Simulation summary

vdW-DF3-opt2 run on Ga2SSe (P-3m1) finished: net magnetization = 0.00 Bohr magnetons per atom
r²SCAN run on BiHgO3 (R-3c) finished: net magnetization = 0.00 Bohr magnetons per atom
r2SCAN+rVV10 run on Ag16Hg8CrSn7Se32 (Cm) (remark: the magnetic order is undecided) finished: net magnetization = 0.00 Bohr magnetons per atom
r2SCAN+U run on Mg5O6V (C2/m) finished: net magnetization = 0.00 Bohr magnetons per atom
r2SCAN+U run on CoMg30O32V (P4/mmm) finished: net magnetization = 0.00 Bohr magnetons per atom
HSE06+D3 run on Sb2Sn2Te5 (P-3m1) finished: net magnetization = 0.00 Bohr magnetons per atom
r2SCAN+U+rVV10 run on CuGeO3 (P21/c) (remark: the magnetic order is undecided) finished: net magnetization = 0.00 Bohr magnetons per atom
r2SCAN+rVV10 run on Bi3SbTe6 (P21/m) finished: net magnetization = 0.00 Bohr magnetons per atom
r2SCANh run on In3AsS2 (Immm) finished: net magnetization = 0.00 Bohr magnetons per atom
r²SCAN run on Ce7Rh3 (P63mc) finished: net magnetization = 0.80 Bohr magnetons per atom
HSE06+D3 run on CdHgO2 (C2/m) finished: net magnetization = 0.00 Bohr magnetons per atom
r²SCAN run on Mg7NiO8 (Fm-3m) finished: net magnetization = 0.00 Bohr magnetons per atom
r²SCAN run on FeO56Si8V15 (R3) (remark: the magnetic order is undecided) finished: net magnetization = 0.04 Bohr magnetons per atom
r²SCAN run on Au8MgSn2 (Immm) finished: net magnetization = 0.00 Bohr magnetons per atom
r²SCAN run on pyrite-type RuS2 (Pa-3) finished: net magnetization = 0.00 Bohr magnetons per atom
MS2 run on rock-salt TiN (Fm-3m) finished: net magnetization = 0.00 Bohr magnetons per atom